With DFT-r2SCAN, we obtain for interstitial H near the a-Al$_2$O$_3$/a-InGa$_3$Zn$_2$O$_8$ interface (depth of 5.5 Å in amorphous InGa$_3$Zn$_2$O$_8$ from interface 2, 1 O neighbor(s) in charge state +1, 2 Ga neighbor(s) in charge state -1) (remark: one site in one model; a metastable level in HSE06; the glass itself may hold the carrier; the same calculation in HSE06 missed its lab check) a (0/-1) charge transition level above the VBM of amorphous InGa$_3$Zn$_2$O$_8$ of 0.79 eV.

With HISS, we obtain for interstitial H near the a-HfO$_2$/a-InGa$_3$Zn$_2$O$_8$ interface (depth of 1.9 Å in amorphous InGa$_3$Zn$_2$O$_8$ from interface 2, 1 O neighbor(s) in charge state +1, 1 In neighbor(s) in charge state -1) (remark: one site in one model; one charge is only metastable; the glass itself may hold the carrier; includes a wider rearrangement of the stack; the same calculation in HSE06 missed its lab check) a (+1/-1) charge transition level above the VBM of amorphous InGa$_3$Zn$_2$O$_8$ of 4.36 eV.